First-principles data

| Crystal | Symmetry | Case | Theory | Electron affinity (EA) [eV] |
|---|---|---|---|---|
| MgTe | R-3m | sheet, 2 layers | TASK | 1.98 |
| Y2CI2 | - | Sc dopant on an Y site (Sc_Y) in a sheet, 1 in 14 | HISS | 4.39 |